r²SCAN with a full core hole gives an O atom (neighbours Zn at 1.95 Å (which has 4 O), Zn at 1.95 Å (4 O), Zn at 2.02 Å (4 O), Zn at 2.04 Å (4 O); 3.45 Å from the defect) at an O vacancy (charge 0; the missing O was bonded to 1 In, 1 Ga and 1 Zn; nearest metals Zn at 1.4 Å, Ga at 1.7 Å, In at 1.9 Å, Zn at 2.8 Å and Zn at 3.4 Å) in low-density amorphous structure of InGaZnO₄ at 5.53 grams per cubic centimetre (remark: such values missed their lab check; a learned potential made the glass) an O K-edge absorption onset shift relative to the same atom without the defect of -0.12 eV and an O K-edge XANES centroid shift (same atom, with defect minus without) of 0.30 eV.